Sc3CrS6 (R-3) | r2SCAN+rVV10 | formation energy: -1.95 eV/atom